DFT results

Formula, Case, Method, Remark, Net s spin on the atom (in its PAW sphere) [electrons], Net p spin on the atom (in its PAW sphere) [electrons]
amorphous phase of InGaZnO4 (3 K/ps quench), "O atom (neighbours Ga at 1.95 Å (which has 4 O), Zn at 1.98 Å (4 O), Ga at 2.06 Å (5 O), Zn at 2.11 Å (4 O); H at 2.26 Å; 2.26 Å from the defect) at interstitial H (charge 0; as H on metal; nearest metals Zn at 1.8 Å, Ga at 2.1 Å, Ga at 2.4 Å, Ga at 2.6 Å and Ga at 3.3 Å)", LAK on r2SCAN geometries, a learned potential made the glass; the structure isn't a minimum in HSE06; this form is never the stable one in HSE06, 0.006, 0.138